Simulation summary

Q: What does HSE06 ΔSCF on r²SCAN+rVV10 geometries give for a surface Hf atom (bonded to 6 O, and to N of the adsorbate; 1.0 Å below the adsorbate-free surface's top heavy atom; one of 2 alike) beside intact adsorbed SiH(NMe2)3 on clean monoclinic HfO2(-111) surface (adsorbed at a surface density of 0.76 × 10¹⁴ per cm²) (remark: its lab check passed, but had no case like this; less sure for a transition metal in a compound)?
A: The XPS chemical shift of Hf 4f7/2 from the substrate component is 0.06 eV.